Li2Al2SeS3 (C2) by r²SCAN+D4 (remark: doubtful: it includes the strain energy of another functional's geometry) → formation energy -1.5 eV atom⁻¹
ordered MoOBr3.5Cl0.5 (P1, no. 1) by DFT (LDA) (remark: doubtful: it includes the strain energy of another functional's geometry) → MoOCl4–MoOBr4 mixing energy (I4 endmembers as reference) 1.057 meV/atom
Nb2MoAlC2 (P6_3mc, no. 186) by PET-OMAD-S (machine-learned potential) → bulk modulus K 196 GPa
Sr3Lu2Ag2O5Se2 (I4/mmm, no. 139) by DFT-PBEsol → computed smallest direct gap 1.095 eV
Pt3Ni2In (P4/mmm) by vdW-DF-C09 → magnetization M 0.2 μB per atom
LuSc2InN4 (I4/mmm, no. 139) by PET-OMAD-S (machine-learned potential) → formation energy -1.4 eV atom⁻¹
Nb2In (I4/mmm) by SevenNet-0 (machine-learned potential) → bulk modulus K 123 GPa
W2CuGa (Pmmm, no. 47) by PET-MAD-S 1.6 (machine-learned potential) → softest optical mode frequency at q = 0 (negative if unstable) -78.27 cm⁻¹
La2Ir2Ni (Immm), +1.5% biaxial strain in the (001) plane by hybrid DFT (HSE06) → near-Fermi-level density of states (DOS, window half-width ≈ 0.2 eV) 0.377 states/eV per atom, ΔE vs. the undeformed cell 6.527 meV/atom, mean in-plane stress σ∥ (positive = tensile) 3.216 GPa
Ca2MnO3 (Immm, no. 71) by DFT (r2SCAN) → density 3.996 g/cc, mean distance to the closest neighbouring atom 2.048 Å, a-axis lattice constant 3.314 Å, b lattice parameter 3.784 Å, lattice parameter c 12.13 Å, avg. NN distance at the Ca site (7 neighbors) 2.471 Å
Sr2AgMg (P4/mmm, no. 123) by DFT-PBEsol → c-axis resistivity–mean free path product 16.14 10⁻¹⁶ Ω m², Poisson's ratio (Voigt–Reuss–Hill average) 0.270, longitudinal wave speed cL in a polycrystal 3.311 km s⁻¹, aggregate shear-wave velocity VS 1.860 km s⁻¹, ΘD (elastic) 194.8 K
V2Ru2CoPt3 (Fmmm, no. 69) by AM05 → near-Fermi-level density of states (DOS, window half-width ≈ 0.4 eV) 0.972 states/eV per atom
Ga2Al2N3As (Cmm2, no. 35) by PET-OMat-S (machine-learned potential) (remark: without LO-TO splitting) → highest phonon wavenumber at q = 0 (without LO–TO splitting) 565 cm⁻¹
TaPt (Cmcm, no. 63), +3% equibiaxial strain in (010) by PET-OMAD-S (machine-learned potential) → ΔE vs. the undeformed cell 33.05 meV/atom, mean in-plane stress σ∥ (positive = tensile) 10.68 GPa
La3GeTe2 (P-3m1, no. 164) by DFT-PBEsol → elastic modulus C33 78.67 GPa, elastic modulus C44 49.71 GPa, orientationally averaged unscreened plasma frequency 3.243 eV, intraband plasma energy for polarisation parallel to the basal plane 3.271 eV, ωp ∥ c 3.187 eV, orientationally averaged ρλ figure of merit 27.34 10⁻¹⁶ Ω m²
YIr2Al3 (P6/mmm, no. 191) by vdW-DF3-opt1 → computed Eg 0.0 eV
RuTiAl (I4mm, no. 107), applied [110]–[001] shear of +2.25% by TM → near-Fermi-level density of states (DOS, window half-width ≈ 0.2 eV) 0.802 states/eV per atom, mean Fermi velocity ⟨vF⟩ 2.065 10⁵ m/s, spin polarization near EF -2.48 %, largest local spin magnetic moment μ_spin 0.462 Bohr magnetons, ΔE vs. the undeformed cell 2.487 meV/atom, τ 2.422 GPa
CdAs2 (I4_122, no. 98), -2.4% uniaxial strain parallel to [110] by M06-HF → computed Eg 5.3 eV; vs experimental value: unstrained CdAs2 (I4122): band gap = 1.0 eV (approximate value, crystalline)
NbWGe2Si2 (P4mm) by DFT-PBEsol → elastic modulus C33 401.9 GPa, elastic modulus C44 186.6 GPa, orientationally averaged unscreened plasma frequency 3.692 eV, intraband plasma energy for polarisation parallel to the basal plane 4.284 eV, ωp ∥ c 2.047 eV, orientationally averaged ρλ figure of merit 21.60 10⁻¹⁶ Ω m²
TiNbFe (Imma, no. 74) by DFT-PBEsol (remark: without LO-TO splitting) → highest phonon wavenumber at q = 0 (without LO–TO splitting) 355 cm⁻¹
ordered In0.75Al0.25P0.75As0.25 (Amm2, no. 38), under biaxial strain of +2.4% in the (010) plane, other dimensions fixed by DFT (r2SCAN) → mean distance to the closest neighbouring atom 2.506 Å, shortest center-to-vertex distance in the Al coordination polyhedron 2.419 Å, longest Al bond length in the first coordination shell 2.546 Å
MgCdZnO3 (P3m1), -1.5% uniaxial strain along [1-100] by DFT (r2SCAN) → computed smallest direct gap 0.964 eV
CuSnO3 (Pnma, no. 62) by DFT (r2SCAN) → formation energy -1.2 eV atom⁻¹
Ba2RuH6 (Fm-3m) by MS-B86bl → computed smallest direct gap 2.512 eV
RbHI2 (I4/mcm, no. 140) by DFT (r2SCAN) → orientationally averaged electronic relative permittivity εr,∞ 3.179, directionally averaged long-wavelength refractive index 1.783, birefringence Δn (ne − no) -0.246
SrClBr (R-3m, no. 166), +1% equibiaxial strain in (11-20) by DFT-PBEsol (remark: without LO-TO splitting) → highest phonon wavenumber at q = 0 (without LO–TO splitting) 171 cm⁻¹
Na2TlInCl4 (P2/m, no. 10), using the Na2TlInBr4 cell parameters by DFT-PBEsol → orientationally averaged electronic relative permittivity εr,∞ 3.378, directionally averaged long-wavelength refractive index 1.838
CaAl2B2O7 (R32), at 2 GPa by hybrid DFT (HSE06) → computed smallest direct gap 6.592 eV
VCu3 (I4/mmm, no. 139), using the VNi3 cell parameters by DFT (r2SCAN) → ωp ∥ c 2.504 eV, orientationally averaged ρλ figure of merit 12.70 10⁻¹⁶ Ω m², resistivity–mean free path product in the basal plane 10.06 10⁻¹⁶ Ω m², c-axis resistivity–mean free path product 26.76 10⁻¹⁶ Ω m²
ZnInGaTe2S2 (P1) by DFT-PBEsol → volume per atom 26 Å³ per atom
CsRb2I3 (P-3m1, no. 164) by hybrid DFT (HSE06) → density 3.496 g/cc, mean distance to the closest neighbouring atom 3.762 Å, a-axis lattice constant 5.348 Å, lattice parameter c 13.13 Å, avg. NN distance at the Rb site (6 neighbors) 3.740 Å
Au2Cd3 (P-3m1) by DFT (r2SCAN) → near-Fermi-level density of states (DOS, window half-width ≈ 0.2 eV) 0.327 states/eV per atom